Calculated properties

Crystal, Symmetry, Theory, Ratio of the best direction's lattice thermal conductivity to the worst's at 300 K by the Boltzmann equation in r2SCAN, Lattice thermal conductivity in r2SCAN at 300 K in the worst direction [W/(m K)], "Mean width of the phonons, as a share of their frequency, at 300 K by the Boltzmann equation in r2SCAN [%]", Mean lattice thermal conductivity at 300 K by the Boltzmann equation in r2SCAN [W/(m K)]
Zn3SeS2, Cc, Boltzmann equation in r2SCAN, 1.16, 16.6, 1.48, 17.89